Computed values

harmonic transition-state theory on rev-vdW-DF2 predicts that the reaction H2O* + I* → HI* + OH* on Mo(111) (remark: this method missed its lab check on barriers) has a log10 k_fwd (s⁻¹ per site, unit coverages) at 200 °C of -2.8, a log10 k_fwd (s⁻¹ per site, unit coverages) at 300 °C of -0.2, a log10 k_fwd (s⁻¹ per site, unit coverages) at 400 °C of 1.6 and a common logarithm of the rate constant of the back reaction in s⁻¹ per site, at 300 °C and unit coverages of 11.2.
harmonic transition-state theory on RPBE//rev-vdW-DF2 gives AlH₂I* → AlH₂* + I* on Al/Co-terminated CoAl(110) (remark: the saddle is mainly another motion than the bond's breaking) a log10 of the forward rate constant in s⁻¹ at 200 °C of 2.2, a log10 of the forward rate constant in s⁻¹ at 300 °C of 3.9, a log10 of the forward rate constant in s⁻¹ at 400 °C of 5.1, a common logarithm of the rate constant of the back reaction in s⁻¹ per site, at 300 °C and unit coverages of 5.2 and a log10 of the reactive uptake coefficient per gas-surface collision at T = 300 °C of 0.0.
harmonic transition-state theory on optB88-vdW//rev-vdW-DF2 predicts that cyclo[C(CH₂)CCHCHCH]* + O* → cyclo[C(CH)CCHCHCH]* + OH* on Pt(111) (remark: the same calculation in rev-vdW-DF2 missed its lab check on barriers) has a log10 k_fwd (s⁻¹ per site, unit coverages) at 200 °C of -2.6, a log10 k_fwd (s⁻¹ per site, unit coverages) at 300 °C of 0.2, a log10 k_fwd (s⁻¹ per site, unit coverages) at 400 °C of 2.3 and a common logarithm of the rate constant of the back reaction in s⁻¹ per site, at 300 °C and unit coverages of 1.8.
harmonic transition-state theory on RPBE//rev-vdW-DF2 gives Mo(N(CH₃)₂)3 → Mo(N(CH₃)₂)2 + N(CH₃)₂ (all species adsorbed, Mo₃Si(110), Si termination) a log10 of the forward rate constant in s⁻¹ at 200 °C of 10.1, a log10 of the forward rate constant in s⁻¹ at 300 °C of 10.7, a log10 of the forward rate constant in s⁻¹ at 400 °C of 11.1 and a common logarithm of the rate constant of the back reaction in s⁻¹ per site, at 300 °C and unit coverages of 7.0.
harmonic transition-state theory on optB88-vdW//rev-vdW-DF2 gives the reaction Mo((CH3)3CN)(N(CH3)2)* → Mo((CH3)3CN)* + N(CH3)2* on Si-terminated Mo5Si3(110) (remark: the same calculation in rev-vdW-DF2 missed its lab check on barriers; a ligand is bound by another atom than usual; the barrier may be too low, as DFT didn't follow the whole path) a log10 of the forward rate constant in s⁻¹ at 200 °C of 4.4, a log10 of the forward rate constant in s⁻¹ at 300 °C of 6.1 and a log10 of the forward rate constant in s⁻¹ at 400 °C of 7.3.
harmonic transition-state theory on rev-vdW-DF2 predicts that the reaction cyclo[C(CHC)CCHCHCH]* + O* → cyclo[C(CHC)CCCHCH]* + OH* on Ru(0001) (remark: this method missed its lab check on barriers) has a log10 k_fwd (s⁻¹ per site, unit coverages) at 200 °C of -4.2, a log10 k_fwd (s⁻¹ per site, unit coverages) at 300 °C of -1.2, a log10 k_fwd (s⁻¹ per site, unit coverages) at 400 °C of 0.9 and a common logarithm of the rate constant of the back reaction in s⁻¹ per site, at 300 °C and unit coverages of 5.5.
harmonic transition-state theory on optB88-vdW//rev-vdW-DF2 predicts that the reaction cyclo[C(CH3)(SiH2)CHCHCHCH]* → (MeCp)* + SiH2* on Sc/Si-terminated ScSi(010) (axes c < a < b) (remark: the same calculation in rev-vdW-DF2 missed its lab check on barriers; the program warned about an electronic state) has a log10 of the forward rate constant in s⁻¹ at 200 °C of 9.3, a log10 of the forward rate constant in s⁻¹ at 300 °C of 10.0, a log10 of the forward rate constant in s⁻¹ at 400 °C of 10.5 and a common logarithm of the rate constant of the back reaction in s⁻¹ per site, at 300 °C and unit coverages of -0.6.
harmonic transition-state theory on r2SCAN+rVV10//rev-vdW-DF2 predicts that the dissociation of Mo(NH₂)(CO)₃* into Mo(NH₂)(CO)₂* and CO* on Mo/N-terminated β-Mo₂N(001) (remark: the same calculation in rev-vdW-DF2 missed its lab check on barriers) has a log10 of the forward rate constant in s⁻¹ at 200 °C of 10.0, a log10 of the forward rate constant in s⁻¹ at 300 °C of 10.4 and a log10 of the forward rate constant in s⁻¹ at 400 °C of 10.7.
harmonic transition-state theory on r2SCAN+rVV10//rev-vdW-DF2 predicts that *CH₂NH₂ → *CHNH₂ + *H on CoSi₂(111) (Si-terminated) (remark: the same calculation in rev-vdW-DF2 missed its lab check on barriers) has a log10 of the forward rate constant in s⁻¹ at 200 °C of 9.7, a log10 of the forward rate constant in s⁻¹ at 300 °C of 10.5, a log10 of the forward rate constant in s⁻¹ at 400 °C of 11.1 and a common logarithm of the rate constant of the back reaction in s⁻¹ per site, at 300 °C and unit coverages of 10.2.
harmonic transition-state theory on optB88-vdW//rev-vdW-DF2 gives CH₂CCHCCH₂* → CH₂CCHCCH* + H* on Al/Ni-terminated NiAl(110) (remark: the same calculation in rev-vdW-DF2 missed its lab check on barriers) a log10 of the forward rate constant in s⁻¹ at 200 °C of 2.6, a log10 of the forward rate constant in s⁻¹ at 300 °C of 4.4, a log10 of the forward rate constant in s⁻¹ at 400 °C of 5.7 and a common logarithm of the rate constant of the back reaction in s⁻¹ per site, at 300 °C and unit coverages of 6.6.
harmonic transition-state theory on optB88-vdW//rev-vdW-DF2 gives COH(a) → OH(a) + C(a) on IrSi(011) (Si termination, b < a < c) (remark: the same calculation in rev-vdW-DF2 missed its lab check on barriers) a log10 of the forward rate constant in s⁻¹ at 200 °C of 3.3, a log10 of the forward rate constant in s⁻¹ at 300 °C of 4.9, a log10 of the forward rate constant in s⁻¹ at 400 °C of 6.1 and a common logarithm of the rate constant of the back reaction in s⁻¹ per site, at 300 °C and unit coverages of 2.2.
harmonic transition-state theory on rev-vdW-DF2 predicts that the reaction CH3C(CH2)CH2* → tmm* + H* on Ru/Si-terminated CsCl-type RuSi(110) (tmm: trimethylenemethane) (remark: this method missed its lab check on barriers) has a log10 of the forward rate constant in s⁻¹ at 200 °C of 1.9, a log10 of the forward rate constant in s⁻¹ at 300 °C of 3.8, a log10 of the forward rate constant in s⁻¹ at 400 °C of 5.1 and a common logarithm of the rate constant of the back reaction in s⁻¹ per site, at 300 °C and unit coverages of 6.9.
harmonic transition-state theory on optB88-vdW//rev-vdW-DF2 predicts that the loss of one CH₃CH(CH₂)CH₃ ligand from Ti(CH₃CH(CH₂)CH₃)F₃* to form TiF₃* and CH₃CH(CH₂)CH₃* on aluminum-terminated Al₃Ti(110) (remark: the same calculation in rev-vdW-DF2 missed its lab check on barriers; the saddle has no imaginary mode on a rigid slab; the program warned about an electronic state) has a log10 of the forward rate constant in s⁻¹ at 200 °C of 3.8, a log10 of the forward rate constant in s⁻¹ at 300 °C of 5.5, a log10 of the forward rate constant in s⁻¹ at 400 °C of 6.6 and a common logarithm of the rate constant of the back reaction in s⁻¹ per site, at 300 °C and unit coverages of 9.5.
harmonic transition-state theory on RPBE//rev-vdW-DF2 predicts that Zn(C₂H₅)(a) + RhF₆(a) → Zn(C₂H₅)F(a) + RhF₅(a) on a Rh(111) surface (remark: the saddle is only one stage's, and another may be higher; DFT didn't follow the whole path) has a log10 k_fwd (s⁻¹ per site, unit coverages) at 200 °C of 9.8, a log10 k_fwd (s⁻¹ per site, unit coverages) at 300 °C of 10.1 and a log10 k_fwd (s⁻¹ per site, unit coverages) at 400 °C of 10.3.
harmonic transition-state theory on RPBE//rev-vdW-DF2 gives Mo(PF₃)₄(ads) → Mo(PF₃)₃(ads) + PF₃(ads) on hexagonal MoSi₂(10-11) (Si termination) a log10 of the forward rate constant in s⁻¹ at 200 °C of 4.0, a log10 of the forward rate constant in s⁻¹ at 300 °C of 5.5, a log10 of the forward rate constant in s⁻¹ at 400 °C of 6.6 and a common logarithm of the rate constant of the back reaction in s⁻¹ per site, at 300 °C and unit coverages of -6.6.
harmonic transition-state theory on RPBE//rev-vdW-DF2 predicts that *CH₃CHCH → *CH₂CHCH + *H on RuAl(100) (Al-terminated) has a log10 of the forward rate constant in s⁻¹ at 200 °C of -5.1, a log10 of the forward rate constant in s⁻¹ at 300 °C of -2.2, a log10 of the forward rate constant in s⁻¹ at 400 °C of -0.2 and a common logarithm of the rate constant of the back reaction in s⁻¹ per site, at 300 °C and unit coverages of 1.2.
harmonic transition-state theory on optB88-vdW//rev-vdW-DF2 predicts that the surface reaction Al(CH₃CH(CH₂)CH₃)F₂(ads) → Al(CH₃CH(CH₂)CH₃)F(ads) + F(ads) on Al-terminated γ-TiAl(110) (remark: the same calculation in rev-vdW-DF2 missed its lab check on barriers) has a log10 of the forward rate constant in s⁻¹ at 200 °C of 6.5, a log10 of the forward rate constant in s⁻¹ at 300 °C of 7.7, a log10 of the forward rate constant in s⁻¹ at 400 °C of 8.5, a common logarithm of the rate constant of the back reaction in s⁻¹ per site, at 300 °C and unit coverages of 11.1 and a log10 of the reactive uptake coefficient per gas-surface collision at T = 300 °C of 0.0.
harmonic transition-state theory on RPBE//rev-vdW-DF2 gives the reaction CH3C(CH)(CH3)NH2* → CH3C(C)(CH3)NH2* + H* on Ni(111) a log10 of the forward rate constant in s⁻¹ at 200 °C of 9.5, a log10 of the forward rate constant in s⁻¹ at 300 °C of 10.1, a log10 of the forward rate constant in s⁻¹ at 400 °C of 10.6 and a common logarithm of the rate constant of the back reaction in s⁻¹ per site, at 300 °C and unit coverages of 7.7.
harmonic transition-state theory on optB88-vdW//rev-vdW-DF2 predicts that Ta(HF)(NH)F₄* → Ta(NH)F₄* + HF* on the N-terminated ε-TaN(10-11) surface (remark: the same calculation in rev-vdW-DF2 missed its lab check on barriers; a bond is so stretched that an adsorbate may be little more than its pieces; freeing the products takes more than this barrier; no saddle was found on the path; a reactant or product has no intact minimum) has a log10 of the forward rate constant in s⁻¹ at 200 °C of 12.8, a log10 of the forward rate constant in s⁻¹ at 300 °C of 13.0 and a log10 of the forward rate constant in s⁻¹ at 400 °C of 13.1.
harmonic transition-state theory on r2SCAN+rVV10//rev-vdW-DF2 predicts that the reaction IrCp(CO)2* → Ir(CO)2* + (Cp)* on Ir(111) (remark: the same calculation in rev-vdW-DF2 missed its lab check on barriers) has a log10 of the forward rate constant in s⁻¹ at 200 °C of 9.0, a log10 of the forward rate constant in s⁻¹ at 300 °C of 9.7, a log10 of the forward rate constant in s⁻¹ at 400 °C of 10.2, a common logarithm of the rate constant of the back reaction in s⁻¹ per site, at 300 °C and unit coverages of 6.9 and a log10 of the reactive uptake coefficient per gas-surface collision at T = 300 °C of 0.0.
harmonic transition-state theory on r2SCAN+rVV10//rev-vdW-DF2 gives SiCl₄* -> SiCl₃* + Cl* on PtSi(011) with Si termination, in the b < a < c setting (remark: the same calculation in rev-vdW-DF2 missed its lab check on barriers) a log10 of the forward rate constant in s⁻¹ at 200 °C of 6.5, a log10 of the forward rate constant in s⁻¹ at 300 °C of 7.5, a log10 of the forward rate constant in s⁻¹ at 400 °C of 8.2, a common logarithm of the rate constant of the back reaction in s⁻¹ per site, at 300 °C and unit coverages of -7.5 and a log10 of the reactive uptake coefficient per gas-surface collision at T = 300 °C of -4.7.
harmonic transition-state theory on RPBE//rev-vdW-DF2 predicts that *SiFCH₃ → *SiCH₃ + *F on NbSi₂(10-12) (Si-terminated) (remark: the surface itself rearranges) has a log10 of the forward rate constant in s⁻¹ at 200 °C of 7.5, a log10 of the forward rate constant in s⁻¹ at 300 °C of 8.3, a log10 of the forward rate constant in s⁻¹ at 400 °C of 9.0 and a common logarithm of the rate constant of the back reaction in s⁻¹ per site, at 300 °C and unit coverages of 6.1.
harmonic transition-state theory on optB88-vdW//rev-vdW-DF2 predicts that the reaction CH2NH* → CH2* + NH* on Si-terminated TiSi(210) (axes b < c < a) (remark: the same calculation in rev-vdW-DF2 missed its lab check on barriers) has a log10 of the forward rate constant in s⁻¹ at 200 °C of 4.5, a log10 of the forward rate constant in s⁻¹ at 300 °C of 6.1, a log10 of the forward rate constant in s⁻¹ at 400 °C of 7.3, a common logarithm of the rate constant of the back reaction in s⁻¹ per site, at 300 °C and unit coverages of -4.7 and a log10 of the reactive uptake coefficient per gas-surface collision at T = 300 °C of 0.0.
harmonic transition-state theory on RPBE//rev-vdW-DF2 gives AlCl₃* → AlCl₂* + Cl* on the Al-terminated θ-CuAl₂(001) surface a log10 of the forward rate constant in s⁻¹ at 200 °C of 10.2, a log10 of the forward rate constant in s⁻¹ at 300 °C of 10.7, a log10 of the forward rate constant in s⁻¹ at 400 °C of 11.0, a common logarithm of the rate constant of the back reaction in s⁻¹ per site, at 300 °C and unit coverages of 10.2 and a log10 of the reactive uptake coefficient per gas-surface collision at T = 300 °C of 0.0.